{"compound": "paraelectric LN", "system": "-1.5% biaxial strain in the (11-20) plane", "method": "GLLB-SC", "theoretical band gap [eV]": 5.0, "experiment": "unstrained LiNbO3 (trigonal, R3c): band gap 4.0 eV"}
{"compound": "GePd6Si2", "space_group": "P-62m", "system": "+2% biaxial strain in the (0001) plane", "method": "DFT (PBEsol)", "theoretical band gap [eV]": 0.0}